Computed values

Compound & Symmetry & Case & Theory & V/N [Å3/atom] \\
\hline
ordered MgS$_{0.25}$Se$_{0.75}$ & Pm-3m & pressure: 12 GPa & DFT (LDA) & 16.7 \\
Mg5Se2Te3 & I-4m2 & +1.6% uniaxial strain along [001] & TM & 30.1 \\